Simulation summary

1. clean ruthenium (0001) surface, reaction Hf(MeCp)2Me2 → Hf(MeCp)Me2* + MeCp* (Hf(MeCp)2Me2 = dimethylbis(methylcyclopentadienyl)hafnium) at a full inhibitor layer of aniline (bound by aniline → C6H6N* + ½ H2; 1.9 per nm²), less one molecule per cell,, supercell area 1.57 nm², p_gas = 10 Pa: transition-state theory on r²SCAN+rVV10 (remark: not checked against measurements; from a constrained structure, not a true saddle; other bonds change too; the product can fall back, so it assumes a further step that takes 1 s; with estimated vibrations) log10 of the net rate per site in s⁻¹, ignoring competing reactions (150 °C) 1.7, log10 of the net rate per site in s⁻¹, ignoring competing reactions (250 °C) 1.5, log10 of the net rate per site in s⁻¹, ignoring competing reactions (350 °C) 1.4